Calculated properties

According to rev-vdW-DF2, the band of the torsion of OH bonded to Si (one mode per cell) at the reacting site after the step O-SiMe3* + HfCl4 → O-HfCl3* + SiMe3Cl (earlier: SiMe3(NMe2) binds at O-H and loses NMe2 as HNMe2) on α-cristobalite SiO2(101) with 4.9 single silanols per nm² (1.6 nm² cell) (remark: not checked against measurements; the product may have lower forms) has an IR intensity per cell from the dynamic dipole normal to the surface of 2.9 km/mol. According to r2SCAN on HSE06 geometries, the Ti-N pair (Ti_Hf–N_i) in monoclinic hafnium oxide (P21/c) (charge +2, spin 1/2, about C1 symmetry, nucleus: N with 2 O at 1.35 to 1.36 Å, 3 Hf at 2.43 to 2.93 Å and 1 Ti at 2.59 Å, part of the defect and with the most spin) has a ¹⁴N nuclear quadrupole coupling constant of 5.11 MHz and a spin-up minus spin-down electron count in the atom's Voronoi cell of 0.663 electrons. According to DD-PBE0 on HSE06 geometries, the F-Sc pair (F_O–Sc_Zr) in monoclinic zirconia (P21/c) (charge +1, spin 1/2, on the O site with 3 Zr at a mean 2.09 Å, about C1 symmetry, nucleus: Sc with 6 O at 2.08 to 2.22 Å and 1 F at 2.19 Å, part of the defect, 2.16 Å from the atom with the most spin) (remark: not checked against measurements) has an eQV_zz/h at the ⁴⁵Sc nucleus of -16.1 MHz. According to r2SCAN+rVV10, the clean TiO2-terminated tetragonal SrTiO3(001) surface after substitution of 5.0 O nm⁻² by 2 Br each (surface area of 1.21 nm² per cell) (remark: a rebuilt layer, which a real surface needn't reach) has a number of back bonds broken in the simulation cell of 8. According to PBEsol on HSE06 geometries, a regular As-As bond with added 2 H (charge 0; 1.2 Å into the In0.5Ga0.5As from the interface; nearest its centre are As at 1.2 Å, H at 1.4 Å and In at 2.5 Å) in a stack of Al2O3-covered, arsenic-terminated In0.5Ga0.5As(001) (remark: atoms' shifts narrowly missed their lab check; one small model of the interface; the alloy is an ordered stand-in; atoms move off their sites) has a defect-induced initial-state As 3d core-level shift for one atom 1.2 Å from the defect center of -0.21 eV, a defect-induced initial-state In 3d core-level shift for one atom 2.5 Å from the defect center of 0.14 eV, a defect-induced initial-state As 3d core-level shift for one atom 2.6 Å from the defect center of -0.06 eV, a defect-induced initial-state Ga 2p core-level shift for one atom 2.7 Å from the defect center of 0.09 eV, a defect-induced initial-state O 1s core-level shift for one atom 3.0 Å from the defect center of 0.03 eV and a defect-induced initial-state Al 2p core-level shift for one atom 3.2 Å from the defect center of 0.07 eV. At the r2SCAN+rVV10 level, the reaction Si-CH3 + H2S → Si-SH + CH4 of one molecule with one Si-CH3 bond in a-SiC:H (42 at.% H, Si40C44H60) (one 1.87 Å Si–C bond chosen for a low transition state, attacked Si bonded to 1 H and 3 C, leaving C bonded to 3 H and 1 Si at 107°, 112° and 114° to the bond) (remark: this method missed its lab check on reaction energies; the glass is a bond-switching model) shows a reaction energy (relative to the gas-phase molecule and pristine glass, by-product in the gas phase, negative if exothermic) of -0.82 eV. At the ωB97M-V/C-PCM//B3LYP-D4 level, the aqueous cleavage of the Si-O bond of Si(OH)F2-OSiH3 (a cluster model of SiO2) by water (2 further explicit waters, in pure water, associative path) (remark: this method missed its lab check) shows an overall free-energy barrier ΔG‡ (25 °C, largest climb from the reactants or any earlier minimum) of 55.4 kJ/mol and a log10 of the reaction rate per bond in 1/s from the Eyring equation for pure water at 25 °C of 3.1. According to transition-state theory on RPBE-D3(0) on r2SCAN+rVV10 geometries, one Ar atom on free-standing graphene with a divacancy whose 4 rim atoms each carry one H (remark: not checked against measurements; rough, by a factor of ten or more; no tunnelling) has a log10(rate/s⁻¹) for single-pore barrier crossing from the gas (p = 1 bar, T = 25 °C) of -95.6 and a log10(rate/s⁻¹) for single-pore barrier crossing from the gas (p = 1 bar, T = 400 °C) of -39.2. At the binary-encounter-Bethe (BEB) theory on G0W0 levels//ωB97X-D3(BJ) level, gaseous TaMe3 (name: trimethyltantalum) (remark: not checked against measurements; a ground state's spin is unsure; spin-contaminated) shows an electron-impact ionisation rate coefficient for Maxwellian electrons at kT = 2 eV of 2.1e-15 m³/s, an electron-impact ionisation rate coefficient for Maxwellian electrons at kT = 3 eV of 9.3e-15 m³/s, an electron-impact ionisation rate coefficient for Maxwellian electrons at kT = 5 eV of 3.9e-14 m³/s and an electron-impact ionisation rate coefficient for Maxwellian electrons at kT = 10 eV of 1.5e-13 m³/s. At the HISS level, a tungsten vacancy close to the a-HfO2/ML-WS2 interface (3.1 Å into monolayer WS2 from interface 2, site bonded to 6 S) (remark: one site in one model; a metastable level in HSE06; not converged with the cell's size; the same calculation in HSE06 missed its lab check) shows a trap energy above the valence band of 1L WS2, +2/0 transition of 0.70 eV. According to HSE06 ΔSCF on r2SCAN geometries, the Ca-vacancy pair (Ca_Ga–v_N) in hexagonal gallium nitride (charge 0, atom: Ca with 3 N at 2.22 to 2.25 Å, part of the defect) (remark: such values missed their lab check, which had only other elements) has a Ca 2p core-level binding energy shift relative to substitutional Ca on the Ga site in charge state -1 of 1.08 eV. According to TASK on r2SCAN geometries, InGaZnO4 (space group R3m) with 4% W substitution on the Ga sublattice (4.9×10²⁰ cm⁻³) (Ga and Zn on distinct layers, neutral supercell dopants, host r2SCAN lattice constants, 3m site symmetry, SOC neglected) (remark: the same calculation in HSE06 missed its lab check; another form is close in energy, and other methods may prefer it) has a conductivity effective mass along c (pristine host, rigid-band model, same electron density) of 0.376 m0 and an in-plane (⊥ c) electron optical mass for the rigid-band host at equal carrier concentration of 0.366 m0. According to r2SCAN molecular dynamics, the recoil ejection of H from the surface of Si(111) with one chemisorbed hydrogen atom on every atop site (initial kinetic energy 3.886 eV on the highest H atom (1 H-Si bond to the surface), velocity 25° from the outward normal at a random open azimuth, 1.15 nm² cell, 0 K, one trajectory) has a magnetization integrated over the atomic spheres of the H at 2.46 fs of 0.00 μ_B, a magnetization integrated over the atomic spheres of the H at 5.24 fs of 0.00 μ_B, a magnetization integrated over the atomic spheres of the H at 10.72 fs of 0.34 μ_B, a magnetization integrated over the atomic spheres of the H at 18.07 fs of 0.37 μ_B and a magnetization integrated over the atomic spheres of the H at 27.63 fs of 0.38 μ_B. At the rev-vdW-DF2 level, an adatom of Nb on free-standing monolayer 2H-WSe2 shows a stable charge state at midgap Fermi level of 0.00 e. According to LDA, antipolar orthorhombic (Pbca) Hf0.75Zr0.25O2 with Ba on 3.12% of the cation sites and compensating vacancies on 1.56% of the O sites (stress-free, one quasi-random Hf23Zr8BaO63 cell) (remark: not checked against measurements) has a relative energy (polar Pca2_1 phase = 0) of -18.3 meV per formula unit. According to B3LYP-D4/C-PCM with no outer waters, [Ce(C10H12N2O8)(OH)]²⁻(aq) (roughly pentagonal bipyramidal, doublet, ligand bound by 2 amine N and 4 carboxyl O; ligand, in any protonation state: ethylenediaminetetraacetate) has an O–H distance for the bond involving the most positive hydrogen atom of 0.966 angstrom, a zero-point energy of 645.3 kJ/mol and a coordination number of cerium of 7.